First-principles data

According to LDA on r²SCAN+rVV10 geometries, a free-standing (100) film of 6 cation layers cut from non-polar orthorhombic (Pbcn) ZrO2 (indexed on a 5.0 × 5.6 × 5.2 Å cell, with 1 HF taken up on each face per 29 Å² cell) (remark: not checked against measurements; the Pbcn crystal isn't quite a minimum) has a surface energy (mean of both faces, relative to the crystal and free HF at 0 K) of 0.5 J/m2 and an energy relative to the bulk monoclinic (P21/c) phase and free HF at 0 K of 348.6 meV per cation.

At the one-shot HSE06 on r²SCAN+rVV10 orbitals and geometries level, a freestanding (010)-oriented antipolar Pbca Hf$_{0.5}$Zr$_{0.5}$O$_2$ thin film with a thickness of 6 cation layers (indexed on a 10.0 × 5.2 × 5.1 Å cell, Hf and Zr in alternate planes, bare) (remark: not checked against measurements; it may have no barrier to the lower form; only metastable) shows a surface energy (mean of both faces) of 1.7 J/m2 and an energy relative to the bulk monoclinic (P21/c) phase of 492.8 meV per cation.

According to RPBE on rescaled PBEsol geometries, the (401) surface of Co [Fm-3m] (unreconstructed, vicinal to (100)) (remark: not checked against measurements) has a surface energy of 2.4 J/m2. Experimentally, Co (Fm-3m) has a mean surface energy of 1.95 J/m² (solid at melting point).

According to PBEsol on r²SCAN+rVV10 geometries, a free-standing (112) film of 8 cation layers cut from tetragonal (P42/nmc) HfO2 (indexed on a 3.6 × 3.6 × 5.2 Å cell, at +3% biaxial strain, bare) (remark: not checked against measurements; it may have no barrier to the lower form; only metastable) has a surface energy (mean of both faces, relative to the equally strained crystal) of 1.6 J/m2 and an energy relative to the bulk monoclinic (P21/c) phase without strain of 659.1 meV per cation.